{"formula": "FeGa2Se4", "sg": "P-42m", "xc": "r2SCAN and PBEsol+U", "static dielectric constant ε_0": 10.7}
{"formula": "YGd3O6", "sg": "R-3", "case": "at 600 K", "xc": "DFT (r2SCAN)", "lattice thermal conductivity κ_L in the a direction [W/m-K]": 5.1, "κ_lat (b axis) [W/m-K]": 5.1, "lattice thermal conductivity along the c axis [W/m-K]": 4.6}
{"formula": "Rh5Sc2SiB2", "sg": "P4/mbm", "case": "electron transport", "xc": "r2SCAN + spin-orbit coupling", "remark": "The undoped crystal's own electrons and holes change the coefficient by 10 μV/K or more up to 10²¹ per cm³ at 300 K, up to 10²¹ at 600 K and up to 10²¹ at 900 K, and the second set's often at heavier doping and lower temperature too. Those values hang on the overlap, and on giving electrons and holes the same relaxation time. r2SCAN can close a real gap. HSE06 gives these bands no gap", "S at carrier concentration 1e+18 cm⁻³ and T = 300 K [uV/K]": -11, "S at carrier concentration 1e+19 cm⁻³ and T = 300 K [uV/K]": -11, "S at carrier concentration 1e+20 cm⁻³ and T = 300 K [uV/K]": -10, "S at carrier concentration 1e+21 cm⁻³ and T = 300 K [uV/K]": -7}
{"formula": "RuFeO4", "sg": "I4_1md", "case": "at 300 K", "xc": "r2SCAN+U", "ω at 50% κ_ph accumulation [cm⁻¹]": 86, "ω at 90% κ_ph accumulation [cm⁻¹]": 203}
{"formula": "vacancy-ordered double perovskite PtCs2Br6", "xc": "r2SCAN+rVV10", "specific heat capacity at constant volume c_V (T = 298 K) [J/(g K)]": 0.232}
{"formula": "MgSr4Si2N6", "sg": "Fddd", "case": "holes in the valence band", "xc": "HSE06 + spin-orbit coupling", "S at carrier concentration 1e+18 cm⁻³ and T = 600 K [uV/K]": 732, "S at carrier concentration 1e+19 cm⁻³ and T = 600 K [uV/K]": 533, "S at carrier concentration 1e+20 cm⁻³ and T = 600 K [uV/K]": 335, "S at carrier concentration 1e+21 cm⁻³ and T = 600 K [uV/K]": 140}
{"formula": "gamma-Ni2SiO4", "case": "at 600 K", "xc": "r2SCAN+U", "ω at 50% κ_ph accumulation [cm⁻¹]": 96, "ω at 90% κ_ph accumulation [cm⁻¹]": 225}
{"formula": "SnK2Se3", "sg": "P-1", "xc": "r2SCAN+rVV10", "root-mean-square displacement of K along one axis at 298 K [Å]": 0.181, "root-mean-square displacement of Sn along one axis at 298 K [Å]": 0.140, "root-mean-square displacement of Se along one axis at 298 K [Å]": 0.163}
{"formula": "Sr2InGaO5", "sg": "Cmc21", "case": "at 600 K", "xc": "DFT (r2SCAN)", "κ_L ∥ a (within one 100 nm grain) [W/m-K]": 3.2, "κ_L along b in a single 100 nm grain [W/m-K]": 1.7, "lattice contribution to the thermal conductivity along c within one grain of size 100 nm [W/m-K]": 1.5}
{"formula": "GaMnCu2Se4", "sg": "I-4", "xc": "DFT (r2SCAN)", "u_rms,∥c(Cu, 298 K) [Å]": 0.125, "√⟨u_⊥c²⟩ of Cu at 298 K [Å]": 0.127, "u_rms,∥c(Mn, 298 K) [Å]": 0.112, "√⟨u_⊥c²⟩ of Mn at 298 K [Å]": 0.118, "u_rms,∥c(Ga, 298 K) [Å]": 0.108, "√⟨u_⊥c²⟩ of Ga at 298 K [Å]": 0.108}
{"formula": "cotunnite-type PbBr2", "sg": "Pnma", "xc": "r2SCAN+rVV10 and r2SCAN", "dimensionless Fröhlich coupling strength for electrons": 3.67, "electron polaron binding energy E_p [meV]": 61, "electron polaron effective mass [m_e]": 1.8, "average LO phonon energy [meV]": 16}
{"formula": "CsYbCl3", "sg": "Pm-3m", "xc": "r2SCAN and r2SCAN+rVV10", "static dielectric constant ε_0": 9.2}